1. c-Si, substitutional Al complexed with the Cr interstitial (Al_Si–Cr_i), charge 0, spin 5/2, about C3v symmetry, nucleus: Si with 4 Si at 2.36 Å, 4.53 Å from the atom with the most spin, mean of 3 alike: HSE (remark: the isotropic part lacks core polarization) isotropic ²⁹Si hyperfine coupling a -2.63 MHz, axial ²⁹Si hyperfine coupling b (A∥ = a + 2b) -0.19 MHz